Simulation summary

crystal  system  theory  remark  initial-state O 1s binding energy relative to the average for oxygen in the defect-free film [eV]  initial-state O 1s core-level binding energy shift relative to the same atom in the defect-free structure [eV]
amorphous In-Ga mixed oxide with a molar In-to-Ga ratio of 2:1  O atom (bonded to 2 In and 1 Ga; 3.87 Å from the defect) (the lower in shift of 2 such) at interstitial H (charge +1; as a hydroxyl; nearest metals In at 2.5 Å, In at 2.6 Å, In at 2.7 Å, In at 2.7 Å and Ga at 3.2 Å)  DFT-r2SCAN  not checked against measurements; a learned potential made the glass; without the cell's charged background, about 0.2 eV higher per unit of positive charge; with the core hole its sign may differ  0.14  0.07
amorphous In-Zn mixed oxide with a molar In-to-Zn ratio of 5:1  O atom (bonded to 3 In; to 4 In without the defect; 2.51 Å from the defect) at an O vacancy (charge 0; the missing O was bonded to 3 In; nearest metals In at 1.7 Å, In at 1.8 Å, In at 2.1 Å, In at 3.5 Å and In at 3.8 Å)  DFT-r2SCAN  not checked against measurements; a learned potential made the glass; it may ionize in a larger cell; with the core hole its sign may differ  -0.11  -0.22